Computed values

NbVRu4Zn2 (P4/mmm), -1% uniaxial strain along [110] by DFT (r2SCAN) → mean atomic volume 14 Å³/atom
monoclinic Ga5AlP2Sb4 (C2), -0.8% biaxial strain in the (001) plane by DFT (r2SCAN) → mean atomic volume 25 Å³/atom
monoclinic Zr3PdNi3As4 (Pm) by SOGGA → mean atomic volume 16 Å³/atom
VPdAu (Pmmm), +2% uniaxial strain along [001] by DFT (r2SCAN) → mean atomic volume 15 Å³/atom
tetragonal Ca2Sr2SiGe (P-4m2) by vdW-DF-C09 → mean atomic volume 33 Å³/atom
rhombohedral Y2ScNi9 (R-3m), at 4.5 GPa by MACE-MPA-0 (machine-learned potential) → mean atomic volume 14 Å³/atom
Ba2Pt4CuGe3 (P-4m2) by DFT (PBEsol) → mean atomic volume 20 Å³/atom
Mg3Hg4Se7 (R3m), R3m order with 43% unlike pairs by DFT (r2SCAN) → mean atomic volume 28 Å³/atom